DFT results

compound & symmetry & system & method & remark & result \\
\hline
(10$\bar{1}$0) ordered Ge$_{0.75}$Si$_{0.25}$ surface & P6$_3$mc & 13.7 Å layer with hydrogen surface passivation & DFT-PBE & - & conduction band minimum below the vacuum level 3.73 eV \\
Ti$_2$MnCo intermetallic & P4/mmm & - & DFT-r2SCAN & doubtful: it includes the strain energy of another functional's geometry & E$_f$ -0.31 eV per atom \\
Ag$_2$CdSn intermetallic & P2$_1$/m & (010) slab, 7.2 Å thick layer & PET-MAD-S 1.6 (machine-learned potential) & - & surface energy per unit area 0.65 J m-2 \\
Se$_3$Te & Im$\bar{3}$m & - & DFT-r2SCAN & - & average volume per atom 24.6 Å³/atom \\